Simulation summary

Within r2SCAN+rVV10, rhombohedral IrSF [R3m] is found to have an average QTAIM charge of Ir of 0.81 e, an average QTAIM charge of S of -0.12 e and an average QTAIM charge of F of -0.69 e.
hexagonal Zr5RuSb3 [P6_3/mcm] was studied in r²SCAN, where its average QTAIM charge of Zr equals 1.24 e, its average QTAIM charge of Ru equals -1.62 e and its average QTAIM charge of Sb equals -1.53 e.